## ZrSi2O6 (space group C2/c, No. 15), N replacing O, crystallographic site 8f, atomic coordinates (0.12, 0.06, 0.64)
r2SCAN with HSE06 band edges results
(0/+1) defect level above the top of the valence band: 1.12 eV
donor ionization energy (0/+1): 5.66 eV
acceptor ionization energy (−1/0): 2.65 eV
(−1/0) defect level below the bottom of the conduction band: 4.14 eV

## double perovskite Sr2YSbO6, vacant Sb site
HSE06 hybrid DFT results
(+2/+3) defect level above the top of the valence band: 1.04 eV
(+2/+3) defect level below the bottom of the conduction band: 4.73 eV
(+1/+2) defect level above the top of the valence band: 1.69 eV
(+1/+2) defect level below the bottom of the conduction band: 4.08 eV
(−1/+1) defect level above the top of the valence band: 1.94 eV
(−1/+1) defect level below the bottom of the conduction band: 3.84 eV

## strontium dioxide (SrO2) (space group I4/mmm, No. 139), (110) facet, outermost layer SrO2, subsurface SrO2
r2SCAN meta-GGA results
surface energy: 0.63 J/m^2

## CaP4 (10-2) (space group P21/c, No. 14), outermost layer P, subsurface P and Ca, from the bulk band edges
HSE06 hybrid DFT results
electron affinity: 3.42 eV

## CoIrZn6 (010) (space group Pmm2, No. 25), outermost layer 0.5 Zn (out of 2 Zn), subsurface CoZn, 2 Zn and IrZn and, on the other side, outermost layer 1.5 Zn (out of 2 Zn), subsurface IrZn
r2SCAN meta-GGA results
average surface energy of the two slab faces: 1.44 J/m^2
tensile surface stress averaged over both faces and all in-plane directions: 1.7 N/m

## barium hydroxide bromide (Ba(OH)Br) (space group Pnma, No. 62), (100) facet, outermost layer H, subsurface Ba
r2SCAN meta-GGA results
surface energy: 0.33 J/m^2

## gallium monophosphide (GaP), pair made of a vacant P site and a H interstitial defect
HSE06 hybrid DFT results
remark: v_P–H_i(-2) can rearrange into a lower defect; v_P–H_i can rearrange into a lower defect; shallow levels aren't counted
lowest stable charge state: -2 e

## HoMnSi (001) (space group Pnma, No. 62), outermost layer Ho, subsurface Si
r2SCAN meta-GGA results
displacement of surface holmium atoms away from the middle of the slab: -0.08 Å

## ZnRhF5 (11-1) (space group C2/c, No. 15), outermost layer half a layer of Rh, subsurface F, from the bulk band edges
HSE06 hybrid DFT results
electron affinity: 5.21 eV

## GaAlO3 (space group Pna21), Si on Ga's site, site 4a at 0.18 0.15 0
r2SCAN with HSE06 band edges results
remark: further charges may be stable
number of singly occupied orbitals in the +1 charge state: 0.00
number of singly occupied orbitals in the 0 charge state: 1

## aluminium arsenide (AlAs), Ni_i migration, neutral
r2SCAN meta-GGA results
energy barrier for three-dimensional migration: 0.56 eV

## barium calcium carbonate (BaCa(CO3)2) (space group P21/m, No. 11), H interstitial defect
r2SCAN with HSE06 band edges results
(−1/+1) defect level above the top of the valence band: 3.29 eV
(−1/+1) defect level below the bottom of the conduction band: 3.43 eV

## LaAu2Si2 (001) (space group I4/mmm, No. 139), outermost layer half a layer of Au, subsurface Si
r2SCAN meta-GGA results
vacuum work function: 4.33 eV

## barium metatantalate (BaTa2O6) (space group Pmma, No. 51), (201) facet, outermost layer half a layer of O, subsurface TaO
r2SCAN meta-GGA results
occupied surface-state energy referenced to the valence band top: 0.19 eV
tensile surface stress τ averaged over in-plane directions: 2.8 N/m

## ZnNiP4O12 (001) (space group C2/c, No. 15), outermost layer 2 O, subsurface O, from the bulk band edges
r2SCAN+U results
IP: 9.79 eV

## MgZnSn2As4 (space group I-4, No. 82), Al replacing Zn, at the allowed chemical potentials that minimize its formation energy
r2SCAN+rVV10 with HSE06 band edges results
defect formation energy of the +1 charge state for EF at the valence band edge: -0.52 eV
defect formation energy of the 0 charge state for EF at the valence band edge: 0.45 eV